Calculated properties

amorphous TiO2 surface with an OH density of 4.1 nm⁻², reaction [C4H9S]* + Ti(NMe2)4 → NMe2* + [C4H9S]Ti(NMe2)3 (Ti(NMe2)4 = tetrakis(dimethylamido)titanium) at a full inhibitor layer of butanethiol (bound by BuSH + OH* → C4H9S* + H2O; 2.7 per nm²), cell footprint 1.46 nm², gas pressure set to 10 Pa by transition-state theory on rev-vdW-DF2//r2SCAN+rVV10 (remark: not checked against measurements; in the adsorbed product the ligand only bridges to the surface; one patch of a glass that a learned potential made; with estimated vibrations) -> Arrhenius-form activation energy for release of the gaseous product from the surface at 250 °C 1.27 eV, log10(k_des/s⁻¹) of the gaseous product at 250 °C 11.6
non-crystalline Si3N4 with 4.3 surface NH2 and 4.3 surface NH per square nanometer, reaction N-H* + SiMe(NMe2)3 → N-SiMe(NMe2)2* + HNMe2 (SiMe(NMe2)3 = tris(dimethylamino)(methyl)silane), cell footprint 1.16 nm², gas pressure set to 10 Pa by transition-state theory on optB88-vdW//r2SCAN+rVV10 (remark: not checked against measurements; its edge-sharing tetrahedra may be unusually reactive; one patch of a glass that a learned potential made; the slab has a lower form) -> Arrhenius-form activation energy for release of the gaseous product from the surface at 250 °C 0.45 eV, log10(k_des/s⁻¹) of the gaseous product at 250 °C 11.9
hydroxylated m-ZrO2(-111) surface (4.5 bridging OH/nm²), reaction [C4H9S]* + Hf(NMe2)4 → NMe2* + [C4H9S]Hf(NMe2)3 (Hf(NMe2)4 = tetrakis(dimethylamido)hafnium) at a full inhibitor layer of butanethiol (bound by BuSH + OH* → C4H9S* + H2O; 3.0 per nm²), cell footprint 1.33 nm², gas pressure set to 10 Pa by transition-state theory on HSE06-D3(BJ)//r2SCAN+rVV10 (remark: not checked against measurements; in the adsorbed product the ligand only bridges to the surface; with estimated vibrations) -> Arrhenius-form activation energy for release of the gaseous product from the surface at 250 °C 1.44 eV, log10(k_des/s⁻¹) of the gaseous product at 250 °C 10.6
amorphous Al2O3 with 7.2 OH per nm², reaction C4H10O3P* + H2 → BuPO3H2 + H* at a full inhibitor layer of butylphosphonic acid (bound by BuPO3H2 + OH* → PC4H10O3* + H2O; 5.4 per nm²), 1.11 nm² cell, gas at 10 Pa by transition-state theory on ωB97M-V//r2SCAN+rVV10 (remark: r2SCAN+rVV10 missed its lab check on layers' densities and losses; one patch of a glass that a learned potential made; other bonds change too; the reference surface relaxed to a lower form; the slab has a lower form) -> Arrhenius-form activation energy for release of the gaseous product from the surface at 250 °C 1.15 eV, log10(k_des/s⁻¹) of the gaseous product at 250 °C 11.2
amorphous HfO2 surface with an OH density of 6.7 nm⁻², reaction O-H* + WCl5 → O-WCl4* + HCl, cell footprint 1.19 nm², gas pressure set to 10 Pa by transition-state theory on optB88-vdW//r2SCAN+rVV10 (remark: not checked against measurements; one patch of a glass that a learned potential made; other bonds change too; with estimated vibrations) -> Arrhenius-form activation energy for release of the gaseous product from the surface at 250 °C 0.44 eV, log10(k_des/s⁻¹) of the gaseous product at 250 °C 12.6
amorphous SiO2 surface with an OH density of 4.1 nm⁻², reaction O-H* + CoCp2 → O-Co(C5H5)* + CpH (CoCp2 = bis(cyclopentadienyl)cobalt) at a full inhibitor layer of bis(dimethylamino)dimethylsilane (bound by SiMe2(NMe2)2 + H* → SiC4H12N* + C2H7N; 2.1 per nm²), less one molecule per cell,, cell footprint 1.45 nm², gas pressure set to 10 Pa by transition-state theory on rev-vdW-DF2//r2SCAN+rVV10 (remark: not checked against measurements; one patch of a glass that a learned potential made; the reference layer relaxed to a lower form; the slab has a lower form; with estimated vibrations) -> Arrhenius-form activation energy for release of the gaseous product from the surface at 250 °C 0.86 eV, log10(k_des/s⁻¹) of the gaseous product at 250 °C 10.4
Cu2O(100) with 5.6 bridging OH per nm² (a model of copper's native oxide), reaction O-H* + TiCl4 → O-TiCl3* + HCl, 1.43 nm² cell, gas at 10 Pa by transition-state theory on optB88-vdW//r2SCAN+rVV10 (remark: not checked against measurements; other bonds change too; with estimated vibrations) -> Arrhenius-form activation energy for release of the gaseous product from the surface at 250 °C 0.49 eV, log10(k_des/s⁻¹) of the gaseous product at 250 °C 10.8
bare Ru(0001), reaction C5H7O2* + H2O → Hacac + OH* at a full inhibitor layer of acetylacetone (enol) (bound by Hacac → C5H7O2* + ½ H2; 2.5 per nm²), 1.57 nm² cell, gas at 10 Pa by transition-state theory on optB88-vdW//r2SCAN+rVV10 (remark: r2SCAN+rVV10 missed its lab check on layers' densities and losses) -> Arrhenius-form activation energy for release of the gaseous product from the surface at 250 °C 1.06 eV, log10(k_des/s⁻¹) of the gaseous product at 250 °C 9.6
fully H-covered 4H-SiC(0001) with one adatom on each top Si site, reaction Mo(CO)6 → Mo(CO)5* + CO, cell footprint 0.98 nm², gas pressure set to 10 Pa by transition-state theory on HSE06-D3(BJ)//r2SCAN+rVV10 (remark: not checked against measurements; on the hexagonally stacked one of this polytype's two terraces) -> Arrhenius-form activation energy for release of the gaseous product from the surface at 250 °C 0.10 eV, log10(k_des/s⁻¹) of the gaseous product at 250 °C 12.6
clean (111) surface of copper, reaction [C2H5O]* + HfCp(NMe2)3 → NMe2* + [C2H5O]Hf(C5H5)(NMe2)2 (HfCp(NMe2)3 = (cyclopentadienyl)tris(dimethylamido)hafnium) at a full inhibitor layer of ethanol (bound by EtOH → C2H5O* + ½ H2; 4.7 per nm²), less one molecule per cell,, cell footprint 1.48 nm², gas pressure set to 10 Pa by transition-state theory on rev-vdW-DF2//r2SCAN+rVV10 (remark: not checked against measurements; with estimated vibrations) -> Arrhenius-form activation energy for release of the gaseous product from the surface at 250 °C 0.75 eV, log10(k_des/s⁻¹) of the gaseous product at 250 °C 11.3
a-MoO3 surface (4.1 OH nm⁻²) representing the native oxide of molybdenum, reaction O-H* + Hf(NMe2)4 → O-Hf(NMe2)3* + HNMe2 (Hf(NMe2)4 = tetrakis(dimethylamido)hafnium) at a full inhibitor layer of (dimethylamino)trimethylsilane (bound by SiMe3(NMe2) + H* → SiC3H9* + C2H7N; 2.7 per nm²), cell footprint 1.46 nm², gas pressure set to 10 Pa by transition-state theory on HSE06-D3(BJ)//r2SCAN+rVV10 (remark: not checked against measurements; a surface atom is drawn up, over an unknown barrier; its electronic state is in doubt; may be too low, as electrons probably enter the slab's coarsely sampled conduction band; one patch of a glass that a learned potential made; with estimated vibrations) -> Arrhenius-form activation energy for release of the gaseous product from the surface at 250 °C 0.60 eV, log10(k_des/s⁻¹) of the gaseous product at 250 °C 13.0